RuNaF₆ in R-3, rhombohedral, Fe-for-Ru substitution, 1 out of 4 by r2SCAN meta-GGA (remark: doubtful: it relaxed to a cell whose proportions differ from the given one's by over 8%) -> total spin moment per cell 12 μ_B, maximum local spin moment 2.507 μ_B
CoLiCs₂C₆N₆ in Fm-3m, cubic, neutral C monovacancy, supercell of 32 atoms by PBEsol+SOC -> total spin moment per cell 2.001 μ_B, maximum local spin moment 1.148 μ_B, magnitude of the largest atomic orbital magnetic moment 0.003 μ_B
stannite-type InMn₂CuSe₄, neutral Mn interstitial, supercell of 32 atoms by N12 -> total spin moment per cell 5 μ_B, maximum local spin moment 4.027 μ_B
SnHf₂Se₆, vanadium-for-Sn substitution in a sheet, 1 out of 4 by r²SCAN+rVV10 -> total spin moment per cell 1 μ_B, maximum local spin moment 1.148 μ_B
fct PtFe, Cd-for-Pt substitution, 1 out of 16 by GGA-PBEsol (remark: doubtful) -> total spin moment per cell 51.25 μ_B
MoBi₂O₆ in P4₂/mnm, tetragonal, Ti-for-Bi substitution, 1 out of 8 by DFT-LDA (remark: doubtful: the moment doesn't fit the electron count, so bands are partly filled on this k-mesh) -> total spin moment per cell 0.629 μ_B, maximum local spin moment 0.201 μ_B
InRbCs₂I₄ in P2/m, monoclinic, neutral In monovacancy, supercell of 32 atoms by GGA-PBEsol (remark: doubtful: the moment doesn't fit the electron count, so bands are partly filled on this k-mesh) -> total spin moment per cell 0.501 μ_B, maximum local spin moment 0.059 μ_B
CuH3NCl in I213, neutral N-on-Cl antisite, 48-atom cell by DFT-LDA -> total spin moment per cell 2 μ_B, maximum local spin moment 1.416 μ_B
RhNaS₂ in R-3m, rhombohedral, neutral Rh antisite on the S site, supercell of 28 atoms by PBEsol+SOC (remark: doubtful: the moment doesn't fit the electron count, so bands are partly filled on this k-mesh) -> total spin moment per cell 0.817 μ_B, maximum local spin moment 0.471 μ_B, magnitude of the largest atomic orbital magnetic moment 0.110 μ_B
GeS₂-II, neutral H at an interstitial site, supercell of 30 atoms by optB88-vdW -> total spin moment per cell 0.999 μ_B, maximum local spin moment 0.158 μ_B
pyrochlore Sn₂Gd₂O₇, P-for-O substitution (next to 4 Gd), 1 out of 28 by GGA-PBEsol -> total spin moment per cell 55 μ_B, maximum local spin moment 6.848 μ_B
4H-SnS₂, Li-for-Sn substitution, 1 out of 8 by MS-PBEl -> total spin moment per cell 3.001 μ_B, maximum local spin moment 0.304 μ_B
GeSb₂Te₄ in R3m, rhombohedral, Ti-for-Sb substitution (site 1 of 2), 1 out of 8 by rVV10 -> total spin moment per cell 1 μ_B, maximum local spin moment 0.887 μ_B
Zn₄Cd₃S₄Se₃ in R3m, rhombohedral, neutral Cd monovacancy (site 3 of 3), supercell of 42 atoms by DFT-LDA (remark: doubtful: the moment doesn't fit the electron count, so bands are partly filled on this k-mesh) -> total spin moment per cell 0.749 μ_B, maximum local spin moment 0.140 μ_B
CaH2ZnSiO5 in Cc, N substituting for O (site 5 of 5), 1 in 20 by r²SCAN-L -> total spin moment per cell 1 μ_B, maximum local spin moment 0.545 μ_B
AgF2H in R-3m, neutral F vacancy, 32-atom cell by r2SCAN meta-GGA (remark: doubtful: the moment doesn't fit the electron count, so bands are partly filled on this k-mesh) -> total spin moment per cell 0.774 μ_B, maximum local spin moment 0.097 μ_B